We ran harmonic transition-state theory on r2SCAN+rVV10//rev-vdW-DF2 on the reaction Si2H6* → 2 SiH3* on Ni-terminated δ-Ni2Si(100) (axes b < a < c) precovered with 5.7 Cl per nm² (1.05 nm² cell) (remark: the same calculation in rev-vdW-DF2 missed its lab check on clean surfaces' barriers; the layer rearranges into a higher form than its reference, and a lower one may exist; it may split as it lands; a lower path, on which other bonds change too, may exist) and found that its log10 of the rate constant of the forward reaction in s⁻¹ at 200 °C is 2.9, its log10 of the rate constant of the forward reaction in s⁻¹ at 300 °C is 4.5 and its log10 of the rate constant of the forward reaction in s⁻¹ at 400 °C is 5.7.
We ran LAK on r2SCAN geometries on an O atom (neighbours Ga at 1.92 Å (which has 4 O), Zn at 1.95 Å (4 O), Ga at 2.00 Å (5 O), Ga at 2.01 Å (4 O); 2.87 Å from the defect) at an O vacancy (charge 0; the missing O was bonded to 2 Ga; nearest metals Ga at 1.7 Å, Ga at 1.7 Å, Zn at 2.7 Å, Ga at 2.9 Å and Zn at 3.1 Å) in amorphous In-Ga-Zn oxide (In:Ga:Zn = 1:4:1) (remark: such values missed their lab check; a learned potential made the glass) and found that its ¹⁷O quadrupolar coupling constant C_Q is -1.92 MHz and its electric field gradient asymmetry parameter is 0.23.
When the reaction O-Mn(C5H5)* + H2S → O-Mn(SH)* + CpH (co-reactant's ligand exchange; following O-H* + MnCp2 → O-Mn(C5H5)* + CpH; the grafted Mn is bonded to one O and one OH of the surface) on hydroxylated (101) surface of α-cristobalite SiO$_{2}$, 4.9 OH nm⁻², all single silanols (A = 1.63 nm² per surface cell) is calculated with transition-state theory on ωB97M-V//r2SCAN+rVV10 (remark: r2SCAN+rVV10 missed its lab check on barriers; the reference surface isn't in its lowest form; the reference surface relaxed to a lower form), the log rate (base 10, s⁻¹ per free site) with the gas at 1 Torr as the initial state, at 100 °C is 0.1, the log rate (base 10, s⁻¹ per free site) with the gas at 1 Torr as the initial state, at 200 °C is 0.5, the log rate (base 10, s⁻¹ per free site) with the gas at 1 Torr as the initial state, at 300 °C is 0.8, the log rate (base 10, s⁻¹ per free site) with the gas at 1 Torr as the initial state, at 400 °C is 1.0, the log10 of the rate constant in s⁻¹ from the adsorbed state at 100 °C is 4.0 and the log10 of the rate constant in s⁻¹ from the adsorbed state at 200 °C is 5.7.
When ferroelectric t-KNbO$_{3}$(001) (P4mm) between (001)-oriented gold plates with no voltage across them (thickness 16 cation planes, NbO$_{2}$ at the lower interface and KO at the upper, fcc Au at the film's in-plane lattice constant, abrupt interfaces, one domain, P↑ pointing at the top interface) is calculated with TASK on r2SCAN+rVV10 geometries (remark: not checked against measurements; sensitive to the k-mesh; a band edge is near the Fermi level in r2SCAN+rVV10, so carriers may spill into the film), the out-of-plane electric field E$_{z}$ inside the film (negative if antiparallel to P) is 4.3 MV/cm.